Compound; Symmetry; Functional; Atomic volume [Å³/atom]
Ti2TaAlC2; P63mc; r2SCAN+SOC; 12.8
stannite-type Cu2ZnGeTe4; -; WC; 27.0
Sc6RuP2; P-62m; DFT-LDA; 18.0
NbRuCu; P63/mmc; GGA-PBEsol; 14.0